r²SCAN+rVV10, by a search for non-collinear orders run on FeIn2O4(OH) [P3m1, No. 156] finished: net moment with spins free to turn = 0.00 μB per formula unit
r²SCAN, by a search for non-collinear orders run on Nb2V4O9 [Cc, No. 9] finished: net moment with spins free to turn = 1.43 μB per formula unit
r²SCAN+U, by a search for non-collinear orders run on MnO [P-6m2, No. 187] finished: net moment with spins free to turn = 0.00 μB per formula unit
r²SCAN+rVV10, by a search for non-collinear orders run on Lu2MnO3(CN2) [P-6m2, No. 187] finished: net moment with spins free to turn = 0.00 μB per formula unit
r²SCAN+U, by a search for non-collinear orders run on LaCu3FeTc3O12 [R-3, No. 148] finished: net moment with spins free to turn = 0.10 μB per formula unit
r²SCAN+U, by a search for non-collinear orders run on FeMoO3 [P-1, No. 2] finished: net moment with spins free to turn = 0.00 μB per formula unit
r²SCAN+U, by a search for non-collinear orders run on post-perovskite Fe2O3 [Cmcm] finished: net moment with spins free to turn = 0.00 μB per formula unit
r²SCAN+U, by a search for non-collinear orders run on Cu5FeRh6O13 [P-6m2] finished: net moment with spins free to turn = 0.00 μB per formula unit
r²SCAN, by a search for non-collinear orders run on Mn2Rh3O8H [R-3m] finished: net moment with spins free to turn = 0.00 μB per formula unit
r²SCAN+rVV10, by a search for non-collinear orders run on MnAl3PS4 [P3m1] finished: net moment with spins free to turn = 0.00 μB per formula unit
r²SCAN+U, by a search for non-collinear orders run on ZnCoMn2O4 [I-42m, No. 121] finished: net moment with spins free to turn = 0.07 μB per formula unit
r²SCAN+U, by a search for non-collinear orders run on Li3MnNb3O7 [P3m1] finished: net moment with spins free to turn = 0.00 μB per formula unit